* CuH6IrK2 (P-3m1), +1% equibiaxial strain in (0001), other strain components zero: DFT (PBEsol) (remark: without LO-TO splitting) maximum zone-center phonon frequency (no LO-TO splitting) 1952 cm-1
* chalcopyrite zinc silicon nitride: GAM calculated energy band gap 3.6 eV
* Cl6MnPt (R-3): HSE06 hybrid DFT magnetic moment per atom 0.0 μ_B/atom
* F6NaScSr (P312): PET-MAD-S 1.6 (machine-learned potential) compression modulus 55 GPa
* AlInSc2 (Pmmm), constrained to the MgSc2In lattice: WC average DOS within approximately ±0.2 eV of the Fermi level 0.928 states/eV per atom, ⟨vF⟩ 2.626 10⁵ m/s
* K4H3Br (Pmmm): vdW-DF3-opt2 mean atomic volume 26 Å3/atom
* AgBaCd2Si (I4mm): DFT (PBEsol) compression modulus 59 GPa
* Ti3Si3Mo2Ru4 (I4/mmm): WC (remark: doubtful: it includes the strain energy of another functional's geometry) energy of mixing ΔE_mix (reference states: Ti3MoRu2 and Si3MoRu2, both in space group P4/mmm) -140.0 meV per atom